Relaxed structures from a DFT study of Mn on Si's site at the 90° Shockley partial in Si (Fd-3m)

They can include metastable forms and reference structures, such as a clean host or a free molecule. Learned potentials proposed many of the starting structures, and made any amorphous part.

The defect in the dipole's cell (MnSi575, net moment 3 μB), relaxed in r2SCAN:
576
Lattice="18.8602 -18.9094 0.0129 21.0645 18.9094 -0.0214 0 0 15.3992" pbc="T T T"
Si 19.638 -16.15 0.013
Si 21.826 -15.347 0.016
Si 15.064 -13.004 0.011
Si 21.737 -12.99 0.013
Si 17.286 -12.207 0.014
Si 23.922 -12.159 0.013
Si 10.546 -9.872 0.015
Si 17.26 -9.841 0.012
Si 23.9 -9.818 0.011
Si 19.486 -9.054 0.012
Si 19.518 -6.694 0.014
Si 26.131 -6.696 0.008
Si 8.26 -5.885 0.008
Si 15.07 -5.898 0.006
Si 21.746 -5.903 0.013
Si 28.343 -5.93 0.031
Si 28.394 -3.587 0.049
Si 15.169 -3.531 0.006
Si 21.852 -3.545 0.016
Si 3.68 -2.757 0.015
Si 17.444 -2.757 0.008
Si 24.086 -2.754 0.013
Si 17.742 -0.408 0.016
Si 24.373 -0.403 0.001
Si 1.079 0.397 0.018
Si 19.983 0.397 0.002
Si 20.259 2.747 0.011
Si 26.989 2.718 0.007
Si 33.998 2.692 0.002
Si 7.339 2.792 0
Si 13.743 2.895 0.017
Si 29.311 3.416 0.046
Si 22.509 3.543 0.014
Si 36.21 3.54 -0.003
Si 15.953 3.604 0.009
Si 29.354 5.818 0.021
Si 16.015 5.94 0.007
Si 22.617 5.902 0.008
Si 31.601 6.633 -0.003
Si 18.226 6.71 0.004
Si 24.861 6.678 0.013
Si 24.892 9.045 0.004
Si 18.248 9.056 0.001
Si 13.844 9.839 0.011
Si 20.456 9.849 -0.003
Si 27.129 9.825 0.011
Si 13.819 12.178 0.033
Si 20.422 12.205 -0.01
Si 27.104 12.201 -0.002
Si 22.631 12.995 -0.009
Si 22.536 15.354 -0.015
Si 30.602 -2.842 0.145
Si 3.346 -0.398 0.074
Si 7.629 0.429 0.07
Si 13.349 0.612 0.265
Si 31.13 -0.612 0.735
Si 11.135 0.617 1.256
Si 33.345 -0.608 1.671
Si 11.721 -3.425 1.806
Si 10.577 2.868 1.76
Si 16.318 -16.149 1.931
Si 18.52 -15.347 1.938
Si 18.42 -12.99 1.935
Si 25.023 -12.959 1.923
Si 13.893 -12.259 1.935
Si 20.627 -12.199 1.936
Si 13.891 -9.866 1.929
Si 20.596 -9.843 1.934
Si 27.187 -9.82 1.909
Si 16.131 -9.065 1.939
Si 29.405 -9.097 1.927
Si 9.43 -9.044 1.941
Si 22.804 -9.043 1.937
Si 29.403 -6.779 1.936
Si 16.166 -6.688 1.943
Si 22.833 -6.692 1.937
Si 9.435 -6.638 1.929
Si 18.413 -5.909 1.941
Si 25.048 -5.91 1.932
Si 11.687 -5.825 1.869
Si 25.136 -3.559 1.94
Si 4.835 -3.536 1.944
Si 18.517 -3.545 1.946
Si 33.755 -2.9 1.921
Si 20.768 -2.753 1.94
Si 14.059 -2.701 1.91
Si 21.018 -0.399 1.942
Si 27.577 -0.428 1.947
Si 23.272 0.4 1.917
Si 37.694 0.399 1.882
Si 23.605 2.747 1.939
Si 4.074 2.761 1.931
Si 16.967 2.754 1.938
Si 32.724 3.377 1.924
Si 19.193 3.545 1.939
Si 25.893 3.511 1.949
Si 6.225 3.608 1.904
Si 12.711 3.731 1.922
Si 32.716 5.794 1.918
Si 19.297 5.9 1.931
Si 25.979 5.881 1.939
Si 12.734 6.039 1.929
Si 14.948 6.741 1.929
Si 21.521 6.697 1.932
Si 8.341 6.768 1.863
Si 28.266 9.027 1.937
Si 14.952 9.071 1.932
Si 21.556 9.057 1.926
Si 17.153 9.846 1.924
Si 23.78 9.846 1.927
Si 17.118 12.189 1.917
Si 23.756 12.211 1.92
Si 19.309 12.989 1.914
Si 25.98 13.007 1.923
Si 19.211 15.34 1.901
Si 21.396 16.143 1.906
Si 21.071 18.501 1.906
Si 31.597 -6.017 2.009
Si 27.35 -2.787 1.968
Si 7.058 -2.706 1.954
Si 14.531 -0.372 2.011
Si 4.477 0.414 1.995
Si 16.75 0.4 1.966
Si 30.371 2.643 2.031
Si 28.246 6.627 1.961
Si 31.582 -3.695 2.065
Si 6.791 -0.339 2.104
Si 29.774 0.345 2.347
Si 11.235 -0.341 3.465
Si 34.289 0.341 3.656
Si 9.466 3.683 3.695
Si 26.088 -9.071 3.841
Si 12.776 -9.033 3.846
Si 12.793 -6.633 3.825
Si 10.66 -2.649 3.754
Si 36.586 -0.417 3.769
Si 1.095 0.403 3.831
Si 26.504 0.371 3.839
Si 33.99 2.703 3.818
Si 13.684 2.784 3.829
Si 36.211 3.533 3.828
Si 9.449 6.007 3.765
Si 18.238 9.036 3.846
Si 20.446 9.837 3.85
Si 20.415 12.194 3.84
Si 27.147 12.252 3.845
Si 22.621 12.985 3.842
Si 22.521 15.342 3.832
Si 18.116 16.144 3.827
Si 19.644 -16.147 3.862
Si 21.83 -15.343 3.867
Si 15.065 -13.011 3.854
Si 21.732 -12.992 3.861
Si 17.288 -12.214 3.859
Si 23.924 -12.195 3.858
Si 10.547 -9.872 3.861
Si 23.889 -9.852 3.857
Si 17.262 -9.849 3.859
Si 19.487 -9.061 3.859
Si 19.521 -6.701 3.86
Si 26.092 -6.744 3.854
Si 28.307 -6.042 3.855
Si 15.055 -5.871 3.866
Si 21.745 -5.905 3.861
Si 8.323 -5.804 3.863
Si 28.328 -3.735 3.867
Si 21.847 -3.55 3.861
Si 34.828 -3.617 3.866
Si 15.128 -3.493 3.873
Si 8.311 -3.388 3.853
Si 3.656 -2.767 3.858
Si 24.073 -2.759 3.861
Si 17.421 -2.743 3.873
Si 3.329 -0.406 3.861
Si 17.713 -0.393 3.935
Si 24.286 -0.404 3.856
Si 13.433 0.426 3.905
Si 19.979 0.399 3.898
Si 20.265 2.75 3.866
Si 26.979 2.701 3.896
Si 7.292 2.893 3.856
Si 22.515 3.546 3.864
Si 15.902 3.553 3.858
Si 29.353 5.824 3.916
Si 15.993 5.905 3.854
Si 22.624 5.909 3.857
Si 31.607 6.632 3.852
Si 18.209 6.686 3.854
Si 24.869 6.693 3.859
Si 11.642 6.771 3.852
Si 11.64 9.09 3.857
Si 24.907 9.066 3.851
Si 13.86 9.808 3.868
Si 27.15 9.859 3.855
Si 13.85 12.128 3.891
Si 16.026 12.951 3.853
Si 30.464 -2.877 3.996
Si 29.317 3.427 3.978
Si 7.701 0.602 4.122
Si 29.895 -0.632 4.525
Si 9.905 0.607 5.124
Si 27.701 -0.617 5.571
Si 10.443 2.852 5.629
Si 11.711 -3.435 5.74
Si 33.445 -0.431 5.673
Si 37.709 0.397 5.692
Si 8.355 6.747 5.715
Si 21.109 18.51 5.735
Si 16.301 -16.155 5.779
Si 18.508 -15.356 5.787
Si 18.413 -12.998 5.788
Si 25.021 -12.945 5.797
Si 13.942 -12.207 5.78
Si 20.621 -12.208 5.788
Si 20.587 -9.852 5.787
Si 13.916 -9.831 5.769
Si 27.194 -9.83 5.761
Si 22.795 -9.06 5.782
Si 29.4 -9.068 5.792
Si 9.429 -9.048 5.788
Si 16.151 -9.048 5.782
Si 16.182 -6.681 5.78
Si 22.817 -6.714 5.787
Si 29.4 -6.747 5.799
Si 9.434 -6.647 5.785
Si 31.609 -6.017 5.82
Si 18.427 -5.905 5.785
Si 25.028 -5.944 5.78
Si 11.681 -5.832 5.764
Si 4.817 -3.551 5.777
Si 25.089 -3.609 5.788
Si 18.534 -3.546 5.786
Si 27.299 -2.901 5.775
Si 20.784 -2.75 5.79
Si 33.712 -2.798 5.762
Si 7.027 -2.709 5.769
Si 14.019 -2.695 5.822
Si 21.064 -0.401 5.808
Si 4.311 0.406 5.817
Si 23.302 0.404 5.802
Si 4.075 2.772 5.781
Si 16.952 2.751 5.79
Si 23.599 2.754 5.794
Si 19.187 3.539 5.788
Si 25.872 3.529 5.8
Si 32.862 3.508 5.777
Si 6.232 3.629 5.8
Si 12.656 3.585 5.757
Si 12.701 5.93 5.764
Si 19.293 5.898 5.782
Si 25.971 5.895 5.79
Si 32.786 5.881 5.77
Si 14.917 6.688 5.781
Si 21.521 6.69 5.782
Si 28.227 6.664 5.812
Si 14.942 9.024 5.788
Si 28.258 9.049 5.788
Si 21.554 9.05 5.775
Si 17.147 9.812 5.772
Si 23.779 9.837 5.777
Si 17.128 12.152 5.762
Si 23.749 12.201 5.768
Si 19.311 12.986 5.764
Si 25.971 12.994 5.768
Si 19.225 15.343 5.753
Si 21.41 16.147 5.759
Si 31.591 -3.698 5.851
Si 6.522 -0.374 5.881
Si 16.588 0.408 5.859
Si 30.639 2.68 5.874
Si 14.265 -0.333 5.953
Si 31.266 0.374 6.094
Si 9.811 -0.373 7.31
Si 10.408 -2.681 7.597
Si 36.735 -0.411 7.646
Si 26.788 0.332 7.59
Si 34.53 0.37 7.574
Si 9.462 3.677 7.588
Si 9.44 6 7.643
Si 19.637 -16.15 7.716
Si 21.826 -15.348 7.718
Si 15.073 -12.997 7.711
Si 21.736 -12.991 7.714
Si 17.293 -12.202 7.715
Si 23.921 -12.161 7.713
Si 10.55 -9.865 7.714
Si 17.264 -9.836 7.713
Si 23.899 -9.819 7.71
Si 12.786 -9.053 7.696
Si 19.49 -9.051 7.713
Si 26.106 -9.038 7.687
Si 12.816 -6.667 7.675
Si 19.523 -6.69 7.715
Si 26.13 -6.699 7.703
Si 8.259 -5.884 7.709
Si 15.072 -5.896 7.707
Si 21.751 -5.899 7.714
Si 28.343 -5.936 7.721
Si 28.392 -3.594 7.726
Si 34.825 -3.637 7.658
Si 8.185 -3.51 7.697
Si 15.171 -3.529 7.708
Si 21.858 -3.54 7.718
Si 3.68 -2.757 7.717
Si 17.446 -2.755 7.712
Si 24.093 -2.75 7.712
Si 17.748 -0.405 7.726
Si 24.464 -0.409 7.666
Si 1.077 0.396 7.728
Si 19.993 0.396 7.72
Si 20.262 2.747 7.716
Si 27.03 2.693 7.682
Si 34.02 2.703 7.702
Si 7.337 2.791 7.701
Si 13.741 2.895 7.719
Si 29.342 3.423 7.741
Si 22.512 3.541 7.721
Si 36.227 3.548 7.697
Si 15.951 3.606 7.712
Si 29.366 5.824 7.719
Si 16.014 5.941 7.711
Si 22.618 5.901 7.712
Si 31.611 6.642 7.695
Si 11.643 6.745 7.685
Si 18.225 6.71 7.706
Si 24.862 6.676 7.717
Si 24.892 9.044 7.707
Si 11.641 9.069 7.693
Si 18.248 9.056 7.704
Si 13.855 9.81 7.711
Si 27.128 9.828 7.714
Si 20.455 9.85 7.699
Si 13.84 12.137 7.727
Si 20.423 12.206 7.693
Si 27.103 12.204 7.7
Si 16.029 12.937 7.675
Si 22.631 12.997 7.694
Si 22.537 15.355 7.689
Si 18.116 16.134 7.672
Si 30.612 -2.881 7.8
Si 3.344 -0.398 7.78
Si 7.626 0.428 7.769
Si 13.346 0.613 7.967
Si 31.184 -0.639 8.226
Si 11.132 0.617 8.957
Si 33.345 -0.617 9.318
Si 11.72 -3.425 9.506
Si 10.576 2.869 9.461
Si 16.318 -16.149 9.638
Si 18.52 -15.346 9.642
Si 18.421 -12.989 9.638
Si 25.023 -12.956 9.624
Si 13.897 -12.256 9.634
Si 20.629 -12.197 9.637
Si 13.894 -9.863 9.628
Si 20.599 -9.841 9.635
Si 27.187 -9.815 9.609
Si 16.134 -9.062 9.639
Si 29.401 -9.084 9.631
Si 9.431 -9.044 9.641
Si 22.808 -9.039 9.637
Si 29.399 -6.76 9.64
Si 16.17 -6.685 9.643
Si 22.841 -6.688 9.637
Si 9.435 -6.639 9.629
Si 18.418 -5.906 9.642
Si 25.057 -5.903 9.629
Si 11.687 -5.825 9.569
Si 25.152 -3.552 9.635
Si 4.834 -3.535 9.647
Si 18.526 -3.542 9.647
Si 33.769 -2.902 9.597
Si 14.058 -2.701 9.611
Si 20.78 -2.75 9.643
Si 21.074 -0.4 9.64
Si 27.685 -0.435 9.623
Si 23.362 0.385 9.609
Si 37.692 0.399 9.612
Si 23.629 2.738 9.633
Si 4.074 2.762 9.633
Si 16.966 2.756 9.64
Si 32.737 3.384 9.618
Si 19.193 3.546 9.64
Si 25.921 3.484 9.633
Si 6.225 3.61 9.605
Si 12.709 3.731 9.623
Si 32.722 5.799 9.615
Si 19.297 5.901 9.632
Si 25.991 5.862 9.63
Si 12.733 6.039 9.632
Si 14.948 6.741 9.636
Si 21.521 6.698 9.633
Si 8.341 6.771 9.564
Si 28.268 9.025 9.636
Si 14.953 9.069 9.643
Si 21.555 9.057 9.627
Si 17.153 9.848 9.626
Si 23.78 9.846 9.628
Si 17.118 12.19 9.619
Si 23.755 12.211 9.622
Si 19.309 12.99 9.617
Si 25.979 13.008 9.625
Si 19.21 15.34 9.606
Si 21.395 16.145 9.611
Si 21.07 18.502 9.624
Si 31.608 -6.047 9.684
Si 31.612 -3.734 9.709
Si 27.371 -2.78 9.651
Si 7.057 -2.706 9.655
Si 14.529 -0.373 9.712
Si 4.476 0.415 9.699
Si 16.747 0.401 9.668
Si 30.405 2.618 9.714
Si 28.252 6.625 9.657
Si 6.79 -0.339 9.806
Si 29.928 0.275 9.894
Si 11.233 -0.342 11.164
Si 34.198 0.317 11.369
Si 9.466 3.686 11.396
Si 12.776 -9.035 11.545
Si 26.102 -9.046 11.541
Si 12.793 -6.634 11.525
Si 10.659 -2.649 11.454
Si 36.531 -0.421 11.479
Si 1.097 0.405 11.541
Si 33.97 2.689 11.522
Si 13.684 2.784 11.529
Si 36.197 3.523 11.532
Si 9.449 6.011 11.465
Si 31.607 6.629 11.549
Si 24.876 6.683 11.549
Si 18.237 9.039 11.548
Si 24.91 9.059 11.546
Si 20.413 12.195 11.543
Si 27.147 12.249 11.545
Si 22.62 12.985 11.544
Si 22.518 15.342 11.536
Si 18.104 16.147 11.528
Si 19.646 -16.144 11.566
Si 21.832 -15.338 11.569
Si 15.057 -13.019 11.556
Si 21.737 -12.986 11.562
Si 17.283 -12.218 11.56
Si 23.93 -12.183 11.558
Si 10.548 -9.875 11.561
Si 17.261 -9.851 11.559
Si 23.9 -9.837 11.558
Si 19.488 -9.06 11.56
Si 19.526 -6.7 11.56
Si 26.115 -6.71 11.555
Si 28.328 -5.974 11.563
Si 15.055 -5.871 11.565
Si 21.753 -5.902 11.562
Si 8.323 -5.805 11.563
Si 28.388 -3.642 11.57
Si 34.815 -3.612 11.564
Si 15.129 -3.494 11.572
Si 21.864 -3.546 11.562
Si 8.311 -3.389 11.553
Si 3.654 -2.766 11.561
Si 24.097 -2.758 11.564
Si 30.56 -2.815 11.581
Si 17.423 -2.743 11.571
Si 3.33 -0.406 11.567
Si 17.724 -0.394 11.627
Si 24.379 -0.411 11.565
Si 26.644 0.345 11.579
Si 13.43 0.426 11.603
Si 19.996 0.396 11.582
Si 20.273 2.748 11.561
Si 27.003 2.694 11.593
Si 7.293 2.894 11.556
Si 22.524 3.54 11.553
Si 15.901 3.554 11.56
Si 29.36 5.81 11.606
Si 15.992 5.907 11.559
Si 22.629 5.904 11.552
Si 18.207 6.689 11.554
Si 11.641 6.777 11.552
Si 11.637 9.097 11.558
Si 13.854 9.823 11.575
Si 20.445 9.838 11.551
Si 27.151 9.856 11.553
Si 13.838 12.148 11.6
Si 16.019 12.956 11.553
Si 29.33 3.407 11.659
Si 7.703 0.604 11.822
Mn 29.709 -0.602 12.165
Si 9.906 0.608 12.824
Si 10.444 2.853 13.328
Si 11.711 -3.436 13.439
Si 33.284 -0.46 13.383
Si 37.679 0.391 13.39
Si 8.356 6.754 13.414
Si 21.091 18.509 13.434
Si 16.292 -16.159 13.48
Si 18.502 -15.358 13.488
Si 18.411 -12.999 13.488
Si 25.023 -12.941 13.496
Si 13.925 -12.223 13.481
Si 20.621 -12.206 13.488
Si 13.908 -9.843 13.469
Si 20.59 -9.849 13.487
Si 27.195 -9.822 13.46
Si 9.429 -9.052 13.487
Si 16.145 -9.055 13.481
Si 22.799 -9.053 13.482
Si 29.398 -9.054 13.49
Si 16.179 -6.686 13.479
Si 22.827 -6.705 13.488
Si 29.394 -6.729 13.501
Si 9.434 -6.649 13.484
Si 31.586 -5.962 13.519
Si 18.425 -5.908 13.483
Si 25.04 -5.928 13.484
Si 11.681 -5.834 13.463
Si 4.819 -3.552 13.476
Si 25.122 -3.59 13.493
Si 31.558 -3.621 13.544
Si 18.535 -3.549 13.483
Si 20.786 -2.752 13.485
Si 27.333 -2.837 13.502
Si 33.704 -2.796 13.469
Si 7.027 -2.709 13.469
Si 14.018 -2.696 13.52
Si 27.7 -0.533 13.517
Si 21.071 -0.402 13.493
Si 4.317 0.409 13.517
Si 16.589 0.406 13.55
Si 23.313 0.401 13.481
Si 16.954 2.749 13.486
Si 4.078 2.774 13.48
Si 23.6 2.752 13.488
Si 19.189 3.538 13.481
Si 25.873 3.526 13.49
Si 32.826 3.472 13.479
Si 6.235 3.633 13.5
Si 12.657 3.585 13.455
Si 12.702 5.931 13.462
Si 19.295 5.898 13.478
Si 25.971 5.892 13.484
Si 32.765 5.856 13.471
Si 14.914 6.697 13.483
Si 21.523 6.688 13.477
Si 28.23 6.654 13.504
Si 14.936 9.038 13.493
Si 21.555 9.048 13.473
Si 28.259 9.042 13.484
Si 17.144 9.817 13.473
Si 23.781 9.833 13.472
Si 17.12 12.159 13.464
Si 23.751 12.199 13.465
Si 19.304 12.988 13.465
Si 25.972 12.992 13.467
Si 19.212 15.345 13.455
Si 21.4 16.147 13.46
Si 6.526 -0.374 13.58
Si 14.266 -0.334 13.649
Si 30.589 2.629 13.577
Si 31.052 0.288 13.946
Si 9.814 -0.373 15.009
Si 10.409 -2.681 15.296
Si 36.682 -0.415 15.333
Si 34.45 0.352 15.255
Si 9.464 3.678 15.287
Si 9.441 6.002 15.34
Si 12.782 -9.057 15.396
Si 26.107 -9.035 15.388
Si 12.814 -6.67 15.374
Si 34.805 -3.634 15.372
Si 8.186 -3.511 15.396
Si 26.641 0.377 15.382
Si 11.645 6.745 15.38
Si 11.642 9.069 15.386
Si 16.019 12.942 15.379
Si 18.1 16.135 15.375
